compound & symmetry & case & theory & calculated band gap [eV] & experiment \\
\hline
InGa$_3$As$_2$Sb$_2$ & Amm2, orthorhombic & - & HISS & 0.38 & - \\
PtAl$_6$Si$_2$ & P-62m, hexagonal & - & HISS & 0.00 & - \\
HfWSn & I4/mmm & - & rev-vdW-DF2 & 0.00 & - \\
Mg$_2$Zn$_2$STe$_3$ & Pmm2, orthorhombic & uniaxial strain ∥ [100]: +1% & HSEsol & 1.96 & - \\
magnesium selenide & P4$_2$/mnm, tetragonal & - & r²SCAN & 3.29 & MgSe (zinc blende, F-43m): band gap = 4.05 eV (300 K) \\
ramsdellite-type titania & - & external pressure of 10 GPa & HSE & 4.29 & TiO2 (phase not stated) at ambient pressure: band gap = 3.2 eV \\
S & C2/m & - & DD-PBE0 & 1.65 & S (Fddd): band gap = 2.6 eV (300 K) \\
KAgZn$_3$O$_4$ & Cm, monoclinic & - & HSE & 1.74 & - \\